Simulation summary

formula	space group	theory	cohesive energy by diffusion Monte Carlo [eV per atom]	expt.
BaSCl	Immm	diffusion Monte Carlo on cohesion (with LDA's fixed nodes)	4.38	-
ferroelectric lithium niobate	-	diffusion Monte Carlo on cohesion (with LDA's fixed nodes)	6.14	-
F₈N₄P₄	P2₁/c	diffusion Monte Carlo on cohesion (with LDA's fixed nodes)	4.38	-
Ba₄F₆O	P4₂/nmc	diffusion Monte Carlo on cohesion (with LDA's fixed nodes)	5.28	-
lithium beryllium silicate	Pc	diffusion Monte Carlo on cohesion (with LDA's fixed nodes)	5.71	-
AsCa₄Cl₅	C2/m	diffusion Monte Carlo on cohesion (with LDA's fixed nodes)	4.15	-
SbAsTeSe2	R3m	diffusion Monte Carlo on cohesion (with LDA's fixed nodes)	2.659	-
H₂LiPSe₂	C2/m	diffusion Monte Carlo on cohesion (with LDA's fixed nodes)	2.91	-
AlCOSc	P6₃mc	diffusion Monte Carlo on cohesion (with LDA's fixed nodes)	6.42	-
zincblende magnesium telluride	-	diffusion Monte Carlo on cohesion (with LDA's fixed nodes)	3.12	MgTe (phase not stated): cohesive energy 132 kcal/mol, or 2.86 eV per atom (four-coordinate structure)
potassium triselenide	Cmc2₁	diffusion Monte Carlo on cohesion (with LDA's fixed nodes)	2.82	-
Al₄CaO₈Sr	P2₁	diffusion Monte Carlo on cohesion (with LDA's fixed nodes)	6.21	-
RbCO2F	Pnma	diffusion Monte Carlo on cohesion (with LDA's fixed nodes)	4.91	-
Ba2H3I	P-3m1	diffusion Monte Carlo on cohesion (with LDA's fixed nodes)	3.16	-
BaIO₂Sb	Cmcm	diffusion Monte Carlo on cohesion (with LDA's fixed nodes)	4.33	-
alpha-boron suboxide	-	diffusion Monte Carlo on cohesion (with LDA's fixed nodes)	6.32	-